When the complex of substitutional Ru_Ni with off-centre O_Ni in NiAl (Pm$\bar{3}$m, no. 221) (CsCl type structure, 108-site supercell) is calculated with r2SCAN, the d(Ru–O) in the lowest-energy structure found is 4.15 angstrom.